{"compound": "reaction Ta(N(CH3)2)2N* + H* → Ta(N(CH3)2)N* + HN(CH3)2* on N-terminated ε-TaN(10-11)", "method": "rev-vdW-DF2", "remark": "the saddle is only one stage's, and another may be higher; DFT didn't follow the whole path", "Ta–N distance in the transition state, breaking bond [Å]": 2.83, "N–H distance in the transition state, forming bond [Å]": 1.05, "transition-state imaginary-mode wavenumber with immobile slab atoms, sign dropped [cm^-1]": 179, "net atomic Bader charges summed over the adsorbate in the transition state [e]": -0.41, "ZPE(TS) − ZPE(reactant state) [eV]": 0.09}